{"compound": "orthorhombic Cr2CN", "space_group": "Pmmn", "method": "OFR2", "density of states within about 0.4 eV of the Fermi level [states/eV per atom]": 0.520, "energy relative to the P-6m2 order [meV/atom]": 8.039}
{"compound": "TaCoSe5", "space_group": "Cmcm", "system": "on the lattice of TaCoTe5", "method": "rVV10", "remark": "doubtful: the cells may be in different spin or electronic states, so their differences needn't come from the stated change", "density of states within about 0.4 eV of the Fermi level [states/eV per atom]": 0.775}
{"compound": "triclinic C8H6N2O2Te4", "space_group": "P-1", "method": "vdW-DF3-opt2", "density of states within about 0.4 eV of the Fermi level [states/eV per atom]": 0.099}
{"compound": "tetragonal Au5NiAs", "space_group": "P4/mmm", "method": "r2SCAN", "density of states within about 0.4 eV of the Fermi level [states/eV per atom]": 0.667}
{"compound": "monoclinic Y4Au4SiGe3", "space_group": "Cm", "system": "-2.4% (010) biaxial strain", "method": "HISS", "density of states within about 0.4 eV of the Fermi level [states/eV per atom]": 0.251}
{"compound": "monoclinic Y6As5S", "space_group": "C2/m", "system": "+3% (001) biaxial strain", "method": "r2SCAN", "density of states within about 0.4 eV of the Fermi level [states/eV per atom]": 0.172, "energy relative to the unstrained cell [meV/atom]": 20.31, "mean in-plane stress, positive in tension [GPa]": 4.403}
{"compound": "orthorhombic Sc8BiSbTe6", "space_group": "Fmm2", "system": "-2% axial strain in the [010] direction", "method": "r2SCAN", "density of states within about 0.4 eV of the Fermi level [states/eV per atom]": 0.570, "energy relative to the unstrained cell [meV/atom]": 2.287, "uniaxial stress, positive in tension [GPa]": -1.526}
{"compound": "tetragonal Co3GaAl2", "space_group": "I4/mmm", "system": "ordering with I4/mmm symmetry, 56% of pairs unlike", "method": "N12", "density of states within about 0.4 eV of the Fermi level [states/eV per atom]": 0.542, "energy relative to the P4/mmm order [meV/atom]": 3.056}
{"compound": "tetragonal La2PtGa10", "space_group": "I4/mmm", "method": "SOGGA", "density of states within about 0.4 eV of the Fermi level [states/eV per atom]": 0.263}
{"compound": "orthorhombic Mn5Ga6", "space_group": "Immm", "method": "TASK", "density of states within about 0.4 eV of the Fermi level [states/eV per atom]": 0.406, "spin polarisation near the Fermi level [%]": -33.59, "largest spin moment on one atom [μB]": 3.444}
{"compound": "orthorhombic V15Co", "space_group": "Cmmm", "method": "HSE06", "density of states within about 0.4 eV of the Fermi level [states/eV per atom]": 1.054}
{"compound": "cubic V4CuTe8", "space_group": "F-43m", "method": "LDA", "density of states within about 0.4 eV of the Fermi level [states/eV per atom]": 0.699, "spin polarisation near the Fermi level [%]": 30.37, "largest spin moment on one atom [μB]": 1.385}